First-principles data

Stillinger-Weber (force field) gives Zn3SSeTe (Imm2) a polycrystalline shear modulus in the Voigt-Reuss-Hill approximation of 34.41 GPa, a VRH Young's modulus of 91.11 GPa, a Poisson's ratio (Hill) of 0.324, a longitudinal wave velocity of the polycrystalline aggregate of 5.118 km/s, an aggregate shear-wave velocity VS of 2.611 km/s and an elastic Debye temperature θD of 302.6 K. PET-MAD-S 1.6 (machine-learned potential) predicts that trigonal KTlO2 (P-3m1) has a polycrystalline shear modulus in the Voigt-Reuss-Hill approximation of 28.14 GPa, a VRH Young's modulus of 75.52 GPa, an elastic tensor component C11 of 144.8 GPa, an elastic tensor component C12 of 69.26 GPa, an elastic tensor component C13 of 27.27 GPa and an elastic tensor component C33 of 180.0 GPa. PET-OMat-S (machine-learned potential) gives tetragonal Zr2Sn (I4/mmm) a polycrystalline shear modulus in the Voigt-Reuss-Hill approximation of 44.89 GPa, a VRH Young's modulus of 117.0 GPa, an elastic tensor component C11 of 128.7 GPa, an elastic tensor component C12 of 103.9 GPa, an elastic tensor component C13 of 68.29 GPa and an elastic tensor component C33 of 156.2 GPa. MACE-MPA-0 (machine-learned potential) gives orthorhombic GaAlBN3 (Imm2) a polycrystalline shear modulus in the Voigt-Reuss-Hill approximation of 118.4 GPa, a VRH Young's modulus of 299.2 GPa, a Poisson's ratio (Hill) of 0.264, a Vickers hardness HV from an empirical formula of 17.88 GPa, a longitudinal wave velocity of the polycrystalline aggregate of 9.072 km/s and an aggregate shear-wave velocity VS of 5.139 km/s. MACE-MPA-0 (machine-learned potential) predicts that cubic La2Rh6BC (Fm-3m) has a polycrystalline shear modulus in the Voigt-Reuss-Hill approximation of 54.65 GPa, a VRH Young's modulus of 147.5 GPa, an elastic tensor component C11 of 249.9 GPa, an elastic tensor component C12 of 119.2 GPa, an elastic tensor component C44 of 48.49 GPa and a Poisson's ratio (Hill) of 0.349. DFT (PBEsol) predicts that Ba4Y3BiO10 (P1) has a polycrystalline shear modulus in the Voigt-Reuss-Hill approximation of 18.31 GPa, a VRH Young's modulus of 48.20 GPa, a Poisson's ratio (Hill) of 0.316, a longitudinal wave velocity of the polycrystalline aggregate of 3.530 km/s and an aggregate shear-wave velocity VS of 1.831 km/s. MACE-MPA-0 (machine-learned potential) predicts that RhPt2Mg3 (P4/mmm) has a polycrystalline shear modulus in the Voigt-Reuss-Hill approximation of 33.88 GPa, a VRH Young's modulus of 92.58 GPa, an elastic tensor component C11 of 121.8 GPa, an elastic tensor component C12 of 114.1 GPa, an elastic tensor component C13 of 102.8 GPa and an elastic tensor component C33 of 161.3 GPa. BLYP predicts that K2NaRhH6 (P-3m1) has a polycrystalline shear modulus in the Voigt-Reuss-Hill approximation of 8.53 GPa, a VRH Young's modulus of 20.87 GPa, an elastic tensor component C11 of 27.83 GPa, an elastic tensor component C12 of 6.89 GPa, an elastic tensor component C13 of -0.20 GPa and an elastic tensor component C33 of 45.02 GPa. DFT (PBEsol) predicts that tetragonal ScZrRuRh (P4mm) has a polycrystalline shear modulus in the Voigt-Reuss-Hill approximation of 69.71 GPa, a VRH Young's modulus of 184.0 GPa, an elastic tensor component C11 of 279.9 GPa, an elastic tensor component C12 of 120.7 GPa, an elastic tensor component C13 of 113.3 GPa and an elastic tensor component C33 of 277.1 GPa. PET-OMAD-S (machine-learned potential) gives InAlSe2 (I4/mcm) a polycrystalline shear modulus in the Voigt-Reuss-Hill approximation of 22.83 GPa, a VRH Young's modulus of 54.85 GPa, an elastic tensor component C11 of 57.53 GPa, an elastic tensor component C12 of 18.65 GPa, an elastic tensor component C13 of 9.14 GPa and an elastic tensor component C33 of 88.78 GPa. MACE-MPA-0 (machine-learned potential) gives tetragonal ScCuSe2 (P-421m) a polycrystalline shear modulus in the Voigt-Reuss-Hill approximation of 31.55 GPa, a VRH Young's modulus of 81.12 GPa, an elastic tensor component C11 of 101.4 GPa, an elastic tensor component C12 of 44.40 GPa, an elastic tensor component C13 of 48.73 GPa and an elastic tensor component C33 of 82.84 GPa. DFT (PBEsol) gives cubic YAg4In (F-43m) a polycrystalline shear modulus in the Voigt-Reuss-Hill approximation of 43.66 GPa, a VRH Young's modulus of 114.3 GPa, an elastic tensor component C11 of 144.4 GPa, an elastic tensor component C12 of 77.59 GPa, an elastic tensor component C44 of 52.21 GPa and a Poisson's ratio (Hill) of 0.309. MACE-MPA-0 (machine-learned potential) predicts that tetragonal Zr4PtAg (P4/mmm) has a polycrystalline shear modulus in the Voigt-Reuss-Hill approximation of 47.22 GPa, a VRH Young's modulus of 125.2 GPa, an elastic tensor component C11 of 212.2 GPa, an elastic tensor component C12 of 106.2 GPa, an elastic tensor component C13 of 107.8 GPa and an elastic tensor component C33 of 109.5 GPa. Stillinger-Weber (force field) gives tetragonal ordered Hg0.5Zn0.5Se (I-42d) a polycrystalline shear modulus in the Voigt-Reuss-Hill approximation of 22.60 GPa, a VRH Young's modulus of 60.07 GPa, an elastic tensor component C11 of 81.22 GPa, an elastic tensor component C12 of 43.32 GPa, an elastic tensor component C13 of 48.24 GPa and an elastic tensor component C33 of 84.99 GPa. PET-OMAD-S (machine-learned potential) gives rhombohedral CdAlAsSe (R3m) a polycrystalline shear modulus in the Voigt-Reuss-Hill approximation of 25.36 GPa, a VRH Young's modulus of 66.50 GPa, an elastic tensor component C11 of 94.40 GPa, an elastic tensor component C12 of 39.54 GPa, an elastic tensor component C13 of 36.94 GPa and an elastic tensor component C33 of 114.1 GPa. DFT (PBEsol) gives AgHTe (P21/m) a polycrystalline shear modulus in the Voigt-Reuss-Hill approximation of 16.64 GPa, a VRH Young's modulus of 41.66 GPa, a Poisson's ratio (Hill) of 0.252, a longitudinal wave velocity of the polycrystalline aggregate of 2.726 km/s, an aggregate shear-wave velocity VS of 1.570 km/s and an elastic Debye temperature θD of 193.2 K.